Simulation summary

We ran transition-state theory on RPBE//r²SCAN+rVV10 on the etch step *RuCl3 + *Cl → RuCl4(g) (the Ru is an adatom, and takes Cl from the terrace) on Cl-covered Ru(10-10) (1.1 Cl atoms per nm² on the terrace) (0.92 nm² supercell) (remark: not checked against measurements; its electronic state is in doubt; r2SCAN+rVV10's magnetism here may be an artefact; the products lie above the transition state) and found that its log10 of the rate constant of crossing the barrier in s⁻¹ (25 °C) is 3.5, its log10 of the rate constant of crossing the barrier in s⁻¹ (250 °C) is 7.4 and its log10 of the rate constant of crossing the barrier in s⁻¹ (600 °C) is 9.5.
We ran r²SCAN+rVV10 on a surface O atom (bonded to H and Hf, and to Ta of the adsorbate; donating an H bond to O; 1.7 Å below the adsorbate-free surface's top heavy atom) beside the adsorbed product of the step O-H* + TaCl5 → O-TaCl4* + HCl on am-HfO2 with a surface OH concentration of 6.7 per nm² (surface coverage 0.84 nm⁻²) (remark: one small patch, and a learned potential made the glass; the product may have lower forms) and found that its bond length O-H is 0.97 Å, its bond length O-Hf is 2.16 Å, its bond length O-Ta (to the adsorbate) is 2.10 Å and its hydrogen-bond length from H to its acceptor (donated to O) is 2.24 Å.
When a Zn atom (bonded to 4 O at 1.96 to 2.05 Å) in a-InZnO (In:Zn = 1:5) (undefected host, quenched structure no. 5) is calculated with HSE06 on r²SCAN geometries (remark: such values missed their lab check; a learned potential made the glass), the quadrupole coupling C_Q of ⁶⁷Zn is -19.9 MHz.
We ran r²SCAN+rVV10 on the reaction Se-Se + CH3OH → Se-OCH3 + H-Se of one molecule with one Se-Se bond in vitreous GeSe2 (d(Se–Se) = 2.34 Å for a single typical bond, attacked Se: 1 Se, 1 Ge, leaving Se: 1 Se, 1 Ge, 98° to the bond) (remark: a learned potential made the glass; other bonds change too; counted from a lower form of the glass) and found that its zero-point correction to the transition-state energy (relative to the free gas and the empty glass) is -0.11 eV.
We ran harmonic transition-state theory on rev-vdW-DF2 on the fragmentation of surface-bound Mo(NH3)P(PF3)2 into surface-bound Mo(NH3)P(PF3) and PF3 on the (001) face of beta-Mo2N terminated by molybdenum and nitrogen (remark: this method missed its lab check on barriers; only an estimate, as no saddle converged) and found that its log10 of the forward rate constant in s⁻¹ (200 °C) is 1.6, its log10 of the forward rate constant in s⁻¹ (300 °C) is 3.7, its log10 of the forward rate constant in s⁻¹ (400 °C) is 5.1 and its log10 of the backward rate constant in s⁻¹ (300 °C, per site at unit coverages) is 4.6.
When tin-doped GeO2 in the rutile (P42/mnm) structure (Sn on 2.08% of Ge sites, 7.5×10²⁰ Sn atoms per cm³) (periodic dopants in the neutral charge state, lattice vectors of the r2SCAN-relaxed undoped host, spin-orbit effects omitted) is calculated with LAK on r²SCAN geometries (remark: not checked against measurements), the number of free carriers per dopant in the host's bands is 0.00.
We ran r²SCAN ΔSCF on r²SCAN+rVV10 geometries on a C atom (bonded to O and 2 C, and to O of the surface) of intact adsorbed acetylacetone (enol) on hydroxylated wurtzite ZnO(0001) (5.6 bridging OH/nm²) (surface coverage 0.92 nm⁻²) (remark: the slab has an unscreened polarization field; the slab's own field lowers the top's lines by roughly 0.2 eV against the substrate's; at best metastable, as a reacted form is lower; a bond of the surface opens) and found that its core-level C 1s binding energy (from the vacuum level of the adsorbate-free surface, calibrated to one measured line) is 291.03 eV.
We ran DD-PBE0 on HSE06 geometries on a defect pair of S incorporated on the O sublattice and a Si vacancy in alpha-quartz silica (charge -1, spin 1/2, about C1 symmetry, nucleus: Si with 4 O at 1.62 to 1.83 Å and 1 S at 2.26 Å, 2.26 Å from the atom with the most spin) (remark: this charge is never the stable one) and found that its net spin on the atom (in its Voronoi cell) is 0.010 electrons.
When an ordered monolayer of the amine C8H19N (R-NH2 → RNH2*, R = octyl) on bare α-Al2O3(1-102) (2.74 molecules per nm², 2 per cell) is calculated with rev-vdW-DF2, the number of gauche bonds in the tails is 0 per cell, the mean number of bonds to the surface is 1 per molecule and the mean bond length from the molecule's N to the surface's Al is 2.01 Å.
When the band of the antisymmetric P-H stretch of PH2 bonded to Si (one mode per cell) at the reacting site after the step PH3(g) → PH2* + H* (at the two atoms of one dimer (bare Si and bare Si)) on clean Si0.25Ge0.75(001)-2×1 slab (2.5 nm² surface cell) is calculated with r²SCAN+rVV10 (remark: the product may have lower forms), the mean length of the stretching bonds is 1.424 Å and the Cartesian force constant between the bond's two atoms (along the bond) is 19.5 eV/Å².
When the band of the Si-H stretch of SiH bonded to two Cl and Ge (one mode per cell) at the reacting site after the step SiHCl3(g) → SiHCl2* + Cl* (at two bonded surface atoms (bare Ge and bare Ge)) on otherwise H-covered Si(110) (1.3 nm² cell) is calculated with r²SCAN+rVV10 (remark: the product may have lower forms), the harmonic wavenumber is 2253 cm-1, the anharmonic wavenumber (Morse estimate) is 2173 cm-1 and the harmonic wavenumber with D in place of H is 1621 cm-1.
When a free-standing 1.12 nm thick (100) film of TaC (Fm-3m) (5 atomic layers, 300 K, current along [011]) is calculated with PBEsol on rescaled r²SCAN geometries (remark: not checked against measurements), the ballistic conductance per width (Fermi level shifted by -0.2 eV) is 14.0 G₀/nm, the ballistic conductance per width (Fermi level shifted by -0.1 eV) is 14.6 G₀/nm, the ballistic conductance per width (Fermi level shifted by +0.1 eV) is 15.1 G₀/nm and the ballistic conductance per width (Fermi level shifted by +0.2 eV) is 15.3 G₀/nm.